formula & case & theory & remark & result \\
\hline
SiCl$_2$I adsorbed on Ni-terminated δ-Ni$_2$Si(100) (axes b < a < c) & - & rev-vdW-DF2 & a bond is so stretched that an adsorbate may be little more than its pieces; some starts fell apart, so it may be short-lived & minimum bond length from adsorbed-species chlorine to surface nickel 2.39 Å; minimum bond length from adsorbed-species silicon to surface nickel 2.16 Å; minimum bond length from adsorbed-species iodine to surface nickel 2.58 Å; r$_{max}$(Cl–Si), adsorbate-internal bonds 2.19 Å \\
SiMe3Cl adsorbed on bare NiSi(010), in the setting Pnma, whose b is the shortest axis & intact molecule, surface coverage 0.89 nm^-2 & rev-vdW-DF2 & may include a relaxation of the slab itself; the thin slab distorts; the surface is metastable, as it has a lower form; at best metastable, as a reacted form is lower in r2SCAN+rVV10 & min. d(Cl–Ni), adsorbate Cl to surface Ni 2.50 Å \\